Calculated properties

rock-salt NaBr in Fm-3m by r²SCAN -> ε at σ_max in tension 16 %, [100] ideal tensile strength 2.58 GPa
orthorhombic V3N2 in Pmn21, (120) facet by r²SCAN -> E_vac − E_F 3.62 eV
orthorhombic NaSCN in Pnma by derived from diffusion Monte Carlo on cohesion (with LDA's fixed nodes) and from the RPA on formation and cohesion (on r2SCAN's orbitals) -> cohesive-energy deficit in the random-phase approximation (RPA) 0.22 eV per atom
Y5Mo2O12 in C2 by r2SCAN+U -> enthalpy of formation -3.35 eV per atom
rhombohedral Fe6AlGe in R-3m, double counting: fixed, bands: pbesol, kelvin: 600 by PBEsol+DMFT at 600 K with a fixed double counting -> minimum of the magnetic-ion character at the VBM and at the CBM (DMFT, 0 if gapless or if the gap is set by a wide band) 0.00 %, average long-lived magnetic moment of the Fe atoms from DMFT 1.44 μB
tetragonal Mg3MnTe4 in I-42m by r²SCAN -> maximum on-site magnetic moment 4.43 μB, magnetization 0.00 T, energy of the lowest non-ferromagnetic order relative to the ferromagnetic state -2 meV per magnetic atom
tetragonal NiPt8 in I4/mmm, (211) facet by r²SCAN -> E_surf 1.94 J/m2
B2 ScAl in Pm-3m by PBEsol -> enthalpy of formation -0.47 eV per atom
monoclinic Sc3RhC4 in C2/m, (110) facet by r²SCAN -> E_surf 1.56 J/m2
monoclinic AgCdAlTe3 in Cc by G0W0 with spin-orbit coupling -> theoretical VBM–CBM gap 1.76 eV
maleevite (BaSi2B2O8) by r²SCAN -> shear modulus G 60 GPa, E-modulus 142 GPa
orthorhombic GdB in Cmcm by r²SCAN -> theoretical density 7.30 g/cm³, energy above the lowest-energy combination of other phases 10 meV per atom, atomisation energy per atom 5.52 eV per atom, DOS at E_F 0.45 per eV per atom
orthorhombic Be(OH)2 in P212121 by HSE06 -> theoretical VBM–CBM gap 7.54 eV
ScAuGe in P63mc by r2SCAN, Reuss's bound at 300 K -> r2SCAN Reuss-averaged bulk modulus at 300 K 103.7 GPa
triclinic La11V4O26 in P-1 by r²SCAN -> shear modulus G 41 GPa, E-modulus 106 GPa
monoclinic NiVO4 in C2/c by r2SCAN+U -> average volume per atom 11.2 Å^3/atom
Sr6P3N in Ia-3 by r²SCAN -> total magnetic moment per atom 0.00 μB/atom
orthorhombic ZnAl2GeN4 in Pmn21 by r²SCAN -> compression modulus 199 GPa
orthorhombic NaLa(CO3)2 in Pmc21, (110) facet by r2SCAN+rVV10 -> E_surf 0.72 J/m2
triclinic LiMn2(PO4)2·2H2O in P1 by r2SCAN+U -> shear modulus G 35 GPa, E-modulus 89 GPa
Sc3InS6 in I41/amd by r2SCAN+rVV10 -> enthalpy of formation -1.83 eV per atom
AcPt4Hg in F-43m, (311) surface by r²SCAN -> E_surf 1.39 J/m2
Zn3BeTe4 in P-43m by G0W0 with the Wannier-Mott model (from r2SCAN) (remark: with the binding by the Wannier-Mott model) -> theoretical optical energy gap from BSE on top of G0W0 3.12 eV, lowest G₀W₀-BSE excitation energy at Q = 0 3.12 eV
cubic ZrNb3N4 in Pm-3m by r²SCAN -> compression modulus 307 GPa